ruthenium cobalt silicide RuCo3Si8 (No. 65), -0.75% biaxial strain in the (001) plane by PBEsol (remark: doubtful) → E_strained − E_unstrained 1.223 meV per atom
niobium tungsten rhenium sulfide NbW2ReS8 (No. 25), -2.4% biaxial strain in the (010) plane, other dimensions held by r²SCAN+D3(BJ) (remark: doubtful) → E_strained − E_unstrained 18.44 meV per atom
scandium vanadium silicide ScVSi2 (No. 31), -2% biaxial strain in the (001) plane by PET-MAD-S 1.6 (machine-learned potential) → E_strained − E_unstrained 11.20 meV per atom, mean biaxial stress (tension positive) -6.027 GPa
NiSi2 (nickel disilicide) (No. 225), +0.75% biaxial strain in the (001) plane by GFN1-xTB (tight binding) → E_strained − E_unstrained 0.268 meV per atom, mean biaxial stress (tension positive) 0.272 GPa
beta-Li3PO4 (Pmn21), -1.5% biaxial strain in the (100) plane by PET-MAD-S 1.6 (machine-learned potential) → E_strained − E_unstrained 1.802 meV per atom, mean biaxial stress (tension positive) -2.031 GPa
mohite (dicopper tin trisulfide), -1% biaxial strain in the (001) plane by LDA → E_strained − E_unstrained 1.874 meV per atom, mean biaxial stress (tension positive) -1.581 GPa
ferroelectric lithium metatantalate, +1.5% uniaxial strain along [11-20] by PBE → E_strained − E_unstrained 1.422 meV per atom, longitudinal stress in uniaxial tension (+) or compression (−) 2.831 GPa
Ge3Si8C (No. 8), -4.5% uniaxial strain along [100], other dimensions held by r²SCAN (remark: doubtful) → E_strained − E_unstrained 15.23 meV per atom
Sb2Te3 (diantimony tritelluride) (No. 166), +1.5% uniaxial strain along [11-20] by PET-OMAD-S+D3(BJ) (machine-learned potential) → E_strained − E_unstrained 0.630 meV per atom, longitudinal stress in uniaxial tension (+) or compression (−) 0.435 GPa
ordered Sn0.2Si0.3Ge0.5 (No. 44), -1% biaxial strain in the (001) plane by PBE → E_strained − E_unstrained 1.891 meV per atom, mean biaxial stress (tension positive) -1.159 GPa
TaNbN2 (C2), -3.6% uniaxial strain along [100], other dimensions held by PET-OMat-S (machine-learned potential) → E_strained − E_unstrained 30.51 meV per atom, longitudinal stress in uniaxial tension (+) or compression (−) -26.22 GPa
Sb2S3, sheet, +4.8% uniaxial strain along a shortest lattice vector, other dimensions held by PET-MAD-S 1.6 (machine-learned potential) → E_strained − E_unstrained 10.94 meV per atom, σ2D (uniaxial, tensile positive) 2.789 N/m
WS2 (tungsten(IV) sulfide), freestanding sheet, -0.75% uniaxial strain in its plane, at right angles to a shortest lattice vector by GFN1-xTB (tight binding) → E_strained − E_unstrained 0.666 meV per atom, σ2D (uniaxial, tensile positive) -1.002 N/m
ordered Ga0.5Al0.5P (No. 115), -1.6% biaxial strain in the (100) plane by GFN1-xTB (tight binding) → E_strained − E_unstrained 4.880 meV per atom, mean biaxial stress (tension positive) -2.286 GPa
Hf3Zr2S3Se7 (P3m1), +1.5% biaxial strain in the (0001) plane by rVV10 → E_strained − E_unstrained 4.734 meV per atom, mean biaxial stress (tension positive) 1.958 GPa
Pb3Se2Te (No. 164), +1.5% biaxial strain in the (0001) plane, other dimensions held by r²SCAN → E_strained − E_unstrained 4.539 meV per atom, mean biaxial stress (tension positive) 1.567 GPa
intermetallic Ni7AuIn4 (No. 10), +1.5% shear strain between [100] and [010] by SevenNet-l3i5 (machine-learned potential) → E_strained − E_unstrained 0.157 meV per atom, shear stress τ 0.231 GPa
Hf3CN2 (No. 11), +1% biaxial strain in the (001) plane by PET-OMAD-S (machine-learned potential) → E_strained − E_unstrained 3.421 meV per atom, mean biaxial stress (tension positive) 4.585 GPa
cobalt nickel boride CoNi3B2 (No. 42), +0.75% biaxial strain in the (001) plane by SevenNet-l3i5 (machine-learned potential) → E_strained − E_unstrained 1.324 meV per atom, mean biaxial stress (tension positive) 3.199 GPa
TiZrGe2Si2 (No. 22), -0.75% biaxial strain in the (001) plane by PET-OMat-S (machine-learned potential) → E_strained − E_unstrained 1.410 meV per atom, mean biaxial stress (tension positive) -1.829 GPa
Li2TiO3 (lithium metatitanate) (No. 71), +3.38% shear strain between [001] and [100] by BLYP → E_strained − E_unstrained 0.144 meV per atom, shear stress τ 0.157 GPa
zinc-blende aluminium arsenide, +2.25% biaxial strain in the (001) plane by r²SCAN → E_strained − E_unstrained 8.148 meV per atom, mean biaxial stress (tension positive) 2.509 GPa
ZnSiN2 (zinc silicon nitride) (No. 156), +0.75% shear strain between [11-20] and [1-100] by PBE → E_strained − E_unstrained 0.174 meV per atom, shear stress τ 0.700 GPa
CuPt-ordered Ga0.5Al0.5As, +3% uniaxial strain along [1-100], other dimensions held by GFN1-xTB (tight binding) → E_strained − E_unstrained 6.326 meV per atom, longitudinal stress in uniaxial tension (+) or compression (−) 2.881 GPa
ordered Mg0.5Zn0.5O (No. 46), +1.5% uniaxial strain along [010] by rigid-ion Morse (force field) → E_strained − E_unstrained 0.671 meV per atom, longitudinal stress in uniaxial tension (+) or compression (−) 1.192 GPa
ordered GaP0.25As0.75 (No. 160), +1% biaxial strain in the (0001) plane by PBE → E_strained − E_unstrained 1.965 meV per atom, mean biaxial stress (tension positive) 1.464 GPa
ordered Ga0.75Al0.25N (No. 8), -2% biaxial strain in the (010) plane by GFN1-xTB (tight binding) → E_strained − E_unstrained 6.479 meV per atom, mean biaxial stress (tension positive) -4.133 GPa
SnMg2SiAs4 (No. 82), -1% biaxial strain in the (110) plane by HSE06 (remark: doubtful: it includes the strain energy of another functional's geometry) → E_strained − E_unstrained 1.580 meV per atom
sodium aluminum phosphide Na3AlP2 (No. 15), -4.5% biaxial strain in the (001) plane by r²SCAN (remark: doubtful) → E_strained − E_unstrained 16.84 meV per atom
HfZrS4, sheet, +6% biaxial strain in its plane by SevenNet-l3i5 (machine-learned potential) → E_strained − E_unstrained 69.73 meV per atom, average in-plane stress (tensile positive) 4.212 N/m
Al2Ti4CN (No. 164), -3.6% biaxial strain in the (10-10) plane, other dimensions held by PET-OMAD-S (machine-learned potential) → E_strained − E_unstrained 39.17 meV per atom, mean biaxial stress (tension positive) -14.42 GPa
hafnium zirconium titanium nitride HfZr4TiN6 (No. 8), -3.6% biaxial strain in the (100) plane by MACE-MPA-0 (machine-learned potential) → E_strained − E_unstrained 47.51 meV per atom, mean biaxial stress (tension positive) -19.38 GPa